ZrS2IBr [P-1] | rev-vdW-DF2 | hole effective mass (harmonic mean over directions): 1.774 m0
Ag₂Cu₇(110) [Immm, No. 71], 4.2 Å film | r2SCAN | surface formation energy: 1.35 J m-2
Hf5In3, (110) film, about 11 Å thick ({100} on the underlying cubic axes), with Ga for the outermost In | PBEsol | ⟨dNN⟩: 2.983 Å | vertical distance between the top and bottom atoms: 8.455 Å | nearest-neighbour separation between a substitutional atom and the host film: 2.947 Å
Na₄HF₃ [Pm3̄m, No. 221], calcium replacing sodium (next to 4 F and 2 H), 1 in 16 | r2SCAN+D3(BJ)-ATM | substitution energy: 1.70 eV
TiIrGe [P6̄2c, No. 190] | r2SCAN | density of states N(E) averaged over approximately EF ± 0.4 eV: 0.371 states/eV per atom
Pt₇Ag₅(100) [P2/m, No. 10], 5.9 Å film | PBEsol | density of states N(E) averaged over approximately EF ± 0.2 eV: 1.116 states/eV per atom
Nb₅Pt₄Cu [P4/mmm, No. 123], neutral copper monovacancy, 40-atom cell, from the pure elements | r2SCAN+SOC (remark: doubtful) | defect formation energy: 2.27 eV
NbRu2NiAl2 [Amm2], (010) surface, 8.4 Å film | PET-OMat-S (machine-learned potential) | surface formation energy: 1.94 J m-2
KAcSeTe(112̄0) [R3m, No. 160], 4.6 Å film | PBEsol | ionization potential (IP): 4.79 eV
C54 TiSi₂(110), 6.2 Å film | optB88-vdW | E_vac − EF: 5.08 eV; vs expt.: TiSi2 (Fddd): work function = 4 eV (approximate mid-value of reported values)
MgPd₂As(001) [Pnma, No. 62], 5.6 Å film | PBEsol | density of states N(E) averaged over approximately EF ± 0.2 eV: 0.567 states/eV per atom
PtPdSi2 [P21/m], Al substituting for Si (site 1 of 2), under -2% of biaxial strain in the (100) plane (on the ordered crystal's own axes), 12.5% Al | PBEsol | density of states N(E) averaged over approximately EF ± 0.4 eV: 0.216 states/eV per atom
LiRaAgAs₂ [I4̄m2, No. 119] | r2SCAN | lattice parameter a: 4.682 Å | unit-cell parameter c: 10.82 Å
Al₄Ga₂PN₅ [C2, No. 5] | PBEsol (remark: doubtful: the gap is so narrow that the bands may be inverted) | electron effective mass: 0.28 m0
SrO₂, (100)-oriented film, about 10 Å thick, with Se for the outermost O | PBEsol | ionization potential (IP): 5.04 eV
HfW₂O₈ [P3̄m1, No. 164], free-standing 2D crystal, 3 layers | r2SCAN+rVV10 | EA: 5.17 eV
CaYPt₂(110) [Fm3̄m, No. 225], 9.7 Å film | HSE06 (remark: doubtful) | density of states N(E) averaged over approximately EF ± 0.2 eV: 0.364 states/eV per atom
Pd₆Au₅In(001) [Immm, No. 71], 12.5 Å film | HSE06 | E_vac − EF: 5.16 eV
SnZrO3 [R-3], sheet, 1 layer | r2SCAN+rVV10 | EA: 2.42 eV
BaSc2O4 [Cmcm], N substituting for O (next to 3 Sc), 1 in 24 | PBEsol | net μ_spin per cell: 1 μB | largest single-site spin moment (m_max): 0.608 μB
V₃W₂Mo₃(010) [Immm, No. 71], 10.9 Å film | LDA | E_vac − EF: 4.59 eV
AlNbO₄ [C2/c, No. 15] | r2SCAN | formation energy: -3.09 eV per atom
CaFeIrP₂(100) [I4̄m2, No. 119], 5.8 Å film | LDA (remark: doubtful: the cells may differ in a second way, such as a distortion that only some of them made, so their differences needn't come from the stated change) | E_vac − EF: 4.10 eV
Mg4IrCu [I422] | r2SCAN | density of states N(E) averaged over approximately EF ± 0.4 eV: 0.264 states/eV per atom
ordered Rb₀.₅K₁.₅NaAs(112̄0) [P3m1, No. 156], 5.3 Å film | PBEsol | surface formation energy: 0.23 J m-2
BaZn₃Ga [I4mm, No. 107], neutral barium monovacancy, 25-atom cell, from the pure elements | r2SCAN | defect formation energy: 3.07 eV
Sr5CaZn4 [P4/mmm], (110) surface, 10.9 Å film | HSE06 | computed band-gap energy: 0.00 eV
YFe₄Sn₆, (001)-oriented film, about 9 Å thick (on the ordered crystal's own axes), with Si for the outermost Sn | HSE06 (remark: doubtful) | E_vac − EF: 4.95 eV
ordered In₀.₂Ga₀.₈P₀.₄Sb₀.₆(112̄0) [R3m, No. 160], 8.4 Å film | HSE06 | ionization potential (IP): 5.18 eV
CoCu₅Al [R3m, No. 160] | MACE-MPA-0 (machine-learned potential) | modulus of rigidity (Hill average): 52.66 GPa | polycrystalline Young's modulus (Hill): 139.6 GPa | elastic stiffness constant C11: 223.8 GPa | elastic stiffness constant C12: 100.5 GPa | elastic stiffness constant C13: 78.02 GPa | elastic stiffness constant C33: 238.6 GPa
La₃PSe₂(001) [Immm, No. 71], 6.4 Å film | LDA | density of states N(E) averaged over approximately EF ± 0.2 eV: 0.414 states/eV per atom
Ti₂FePt(110) [P4/mmm, No. 123], 6.0 Å film | mBEEF | density of states N(E) averaged over approximately EF ± 0.2 eV: 0.757 states/eV per atom